Computed values

When the gas-phase dissociation AsH2(NMe2) → AsH2 + NMe2 is calculated with ωB97M-V//ωB97X-D3(BJ) (remark: not checked against measurements), the dissociation energy at 0 K is 2.25 eV.

We ran PBE0-D3(BJ)//ωB97X-D3(BJ) on the gas-phase dissociation VO(OiPr)3 → VO(OiPr)2 + OiPr (remark: not checked against measurements) and found that its dissociation energy at 0 K is 3.58 eV.

When gas-phase C2HCl3 fragmenting into CCl2CCl and atomic hydrogen (parent molecule: trichloroethylene) is calculated with CCSD(T)//ωB97X-D3(BJ) (remark: not checked against measurements), the dissociation energy at 0 K is 4.72 eV.

When the gas-phase dissociation NbF4(NHMe) → NbF4 + NHMe is calculated with r2SCAN-D4//ωB97X-D3(BJ) (remark: not checked against measurements), the dissociation energy at 0 K is 3.30 eV.

When the gas-phase dissociation GaH2(OtBu) → GaH2 + OtBu is calculated with r2SCAN-D4//ωB97X-D3(BJ) (remark: not checked against measurements), the dissociation energy at 0 K is 3.88 eV.

When gas-phase GeBr2I2 fragmenting into GeBr2I and atomic iodine is calculated with r2SCAN-D4//ωB97X-D3(BJ) (remark: not checked against measurements), the dissociation energy at 0 K is 2.25 eV.

We ran B2GP-PLYP-D3(BJ)//ωB97X-D3(BJ) on the reaction Ge(SH)4(g) → Ge(SH)3(g) + SH(g) (remark: not checked against measurements) and found that its dissociation energy at 0 K is 3.07 eV.

We ran CCSD(T)//ωB97X-D3(BJ) on gas-phase BeI2 fragmenting into BeI and atomic iodine (remark: not checked against measurements) and found that its dissociation energy at 0 K is 3.97 eV.